* In₃GaP₂As₂ in P-4m2, under +1.5% shear between [100] and [001]: rev-vdW-DF2 strain energy per atom 0.658 meV atom⁻¹, τ_shear 0.549 GPa